Calculated properties

LAK on r²SCAN geometries gives an O atom (neighbours Ga at 1.91 Å (which has 5 O), In at 2.06 Å (5 O), In at 2.12 Å (3 O); 3.34 Å from the defect) at an O vacancy holding one H (charge 0; as H on metal; the missing O was bonded to 2 In and 1 Zn; nearest metals In at 1.9 Å, In at 2.2 Å, Zn at 2.4 Å, Ga at 3.4 Å and Ga at 3.6 Å) in amorphous InGaZnO₄ (remark: not checked against measurements; a learned potential made the glass; it may ionize in a larger cell; this form is never the stable one in HSE06) an isotropic ¹⁷O hyperfine coupling of -85.0 MHz, a principal ¹⁷O hyperfine value (smallest in size) of -77.0 MHz, a principal ¹⁷O hyperfine value (middle in size) of -78.0 MHz and a principal ¹⁷O hyperfine value (largest in size) of -100 MHz.